Calculated properties

- ligand exchange between HfI<sub>4</sub> and SiH<sub>3</sub>N(CH<sub>3</sub>)<sub>2</sub> to give Hf(N(CH<sub>3</sub>)<sub>2</sub>)I3 and SiH<sub>3</sub>I in the gas phase: ωB97X-D3(BJ) entropy change from separated reactants to the transition state on the singlet potential energy surface at 298 K and 1 bar -186.6 J/(mol K), ΔZPE‡ (singlet, relative to separated reactants) 4.6 kJ mol⁻¹
- reaction SiH2Cl2* → SiH2Cl* + Cl* on Si-terminated ZrSi2(021) (axes c < a < b): rev-vdW-DF2 (remark: this method missed its lab check; DFT didn't follow the whole path) activation barrier relative to the adsorbed reactant 0.20 eV, transition-state energy relative to the gas-phase reactant -0.26 eV
- hexafluoroacetylacetone (enol) adsorbed on bare TiN(100), coverage 0.86 per nm², intact: rev-vdW-DF2 (remark: at best metastable, as a reacted form is lower in r2SCAN+rVV10) closest bonding distance of adsorbate O to surface Ti 2.02 Å
- diamond cubic Si, interstitial Al (Al<sub>i</sub>), charge +2, spin 1/2, about Td symmetry, nucleus: Si with 4 Si at 2.35 to 2.36 Å, 8.18 Å from the atom with the most spin, mean of 12 alike: PBEsol on HSE06 geometries (remark: another electronic state than HSE06's; not a gapped ground state in this method; the isotropic part lacks core polarization) isotropic hyperfine interaction with the ²⁹Si nucleus 0.08 MHz, ²⁹Si dipolar hyperfine coupling T (A∥ = a<sub>iso</sub> + 2T) 0.05 MHz
- L12 Al3Sc(111) / 4 atomic planes of W2N (fcc metal with ordered N in half of its octahedral holes)(001) / L12 Al3Sc(111) junction, listed from the bottom up, matched at 3:5:3 surface cells, strained by up to 3.1%, close-packed rows parallel, the two leads twinned: LAK + Landauer transport (remark: the same calculation in r2SCAN missed its lab check on sharp joins of pure metals; an idealized interface) Sharvin-corrected specific resistance 4.61 fΩ m², electron reflection coefficient R (mean) 71.4 %, Landauer–Büttiker conductance per unit area 0.1548 ×10¹⁵ S/m²
- tetragonal CuAl<sub>2</sub> in I4/mcm, freestanding (110) thin film (t = 1.41 nm), 13 atomic layers, both faces Al-terminated and cut 1.35 Å above the next Al layer: RPBE on rescaled r2SCAN geometries (remark: this method missed its lab check on elements' work functions) work function Φ 4.26 eV
- wurtzite-type GaN with calcium substituted on 8.33% and hafnium on 8.33% of the cation sites, (0001) film at -2% biaxial strain, one quasi-random Ga40Ca4Hf4N48 cell, single domain: r2SCAN+rVV10 (remark: not checked against measurements) piezoelectric modulus e<sub>33</sub> 0.74 C m⁻², piezoelectric modulus e<sub>31</sub> -0.60 C m⁻², piezoelectric modulus e<sub>15</sub> -0.45 C m⁻², effective thin-film piezoelectric coefficient e<sub>31</sub>,f -0.86 C m⁻²
- non-crystalline In-Zn oxide of metal composition In:Zn = 1:1, O atom (neighbours Zn at 2.06 Å (which has 4 O), Zn at 2.07 Å (5 O), In at 2.07 Å (5 O), In at 2.19 Å (5 O); 2.52 Å from the defect) at an O vacancy (charge +2; the missing O was bonded to 3 In and 1 Zn; nearest metals Zn at 2.1 Å, In at 2.4 Å, In at 2.6 Å, In at 2.7 Å and Zn at 2.8 Å), 1 eV broadening, energy scale calibrated to ZnO's measured peak: LAK with a full core hole on r2SCAN geometries (remark: not checked against measurements; a learned potential made the glass) cross section at the 1st of 4 maxima in the O K-edge NEXAFS spectrum 1.08 Mb, O K-edge XAS peak cross-section (peak 2 of 4) 0.69 Mb, O K-edge XANES peak cross-section (peak 3 of 4) 0.41 Mb, σ<sub>abs</sub> at the 4th of 4 O K-edge maxima 0.42 Mb
- oxidation of the Ge–H bond in the Ge cluster model Ge(GeH<sub>3</sub>)<sub>3</sub>-H by peracetic acid in aqueous solution, 3 further explicit waters, etchant at 1 mol/L, one-step oxidation: ωB97M-V/C-PCM//B3LYP-D4 (remark: this method missed its lab check; B3LYP-D4 and ωB97M-V disagree, so the saddle may be misplaced; probably too high, as this functional overestimates saddles with a long O-O bond; ωB97M-V's barriers for Ge and SiGe are far above those from measured etch rates) effective activation Gibbs energy at 25 °C (maximum rise above the lowest preceding minimum, reactants included) 137.2 kJ mol⁻¹, log10(k<sub>Eyring</sub>/s⁻¹) per bond at 25 °C with 1 mol/L etchant -11.2
- gas-phase ion-pair formation e⁻ + Se(OH)(OEt) → Se(OH)⁻ + OEt⁺ (rearranged) + e⁻: CCSD(T)//ωB97X-D3(BJ) (remark: not checked against measurements) thermodynamic energy threshold E<sub>thr</sub> at 0 K 7.06 eV
- β-Si<sub>3</sub>N<sub>4</sub>, interstitial H (H<sub>i</sub>), charge -1, Cs symmetry, local vibrational mode: the highest of 3: DFT (r2SCAN) harmonic wavenumber 2077 cm⁻¹, harmonic frequency with the defect's H replaced by D 1493 cm⁻¹
- gaseous AlH2(iBu), name: dihydrido(isobutyl)aluminium: ωB97X-D3(BJ) ZPE 3.676 eV
- non-crystalline In-Ga oxide of metal composition In:Ga = 2:1, In atom (bonded to 6 O; 3.86 Å from the defect) at interstitial H (charge -1; as H on metal; nearest metals In at 1.9 Å, In at 1.9 Å, In at 2.8 Å, In at 3.0 Å and In at 3.3 Å): HSE06 on r2SCAN geometries (remark: such values missed their lab check, which had only other elements; a learned potential made the glass; usually not the lowest form at this charge; includes a lasting rearrangement of the glass) ¹¹⁵In quadrupolar coupling constant C_Q -190 MHz
- non-crystalline InGaZnO<sub>4</sub> formed by cooling at 270 kelvin per picosecond, In atom (bonded to 5 O; 3.64 Å from the defect) at an O vacancy holding one H (charge +1; as H on metal; the missing O was bonded to 1 In, 1 Ga and 2 Zn; nearest metals Ga at 1.9 Å, In at 2.2 Å, Zn at 2.3 Å, Zn at 2.5 Å and Zn at 3.6 Å): HSE06 on r2SCAN geometries (remark: such values missed their lab check, which had only other elements; a learned potential made the glass; includes a lasting rearrangement of the glass; the sign means little, as η is near 1) ¹¹⁵In quadrupolar coupling constant C_Q -187 MHz
- the reaction CH3OH* + Br* → CH3O* + HBr* on Mo(110) precovered with 5.3 Br per nm², 1.12 nm² cell: r2SCAN+rVV10//rev-vdW-DF2 (remark: not checked against measurements; the layer rearranges into a higher form than its reference, and a lower one may exist) energy change of the surface reaction, each species adsorbed on its own 0.86 eV
- amorphous mixed oxide of indium, gallium and zinc in the atomic proportions 1:3:2, Ga atom (bonded to 4 O; 2.47 Å from the defect) at an O vacancy holding two H (charge +2; as one H on metal and a hydroxyl; the missing O was bonded to 2 Ga and 1 Zn; nearest metals Ga at 1.7 Å, Zn at 1.9 Å, Ga at 2.5 Å, Ga at 3.1 Å and In at 3.5 Å): DFT (r2SCAN) (remark: not checked against measurements; a learned potential made the glass; without the cell's charged background, about 0.2 eV higher per unit of positive charge; with the core hole its sign may differ) initial-state Ga 1s core-level binding energy shift relative to the Ga average in the defect-free film 0.18 eV, defect-induced initial-state shift in the Ga 1s binding energy of the same atom 0.29 eV